Calculated properties

Calculations on BaBrI [F4̄3m] with PET-MAD-S 1.6 (machine-learned potential) yield a volume of 43 Å³ per atom.